Calculations on AuLaCa2Te4 (space group P2/m) with AM05 (remark: doubtful: it includes the strain energy of another functional's geometry) yield a formation energy per atom of -1.12 eV atom⁻¹.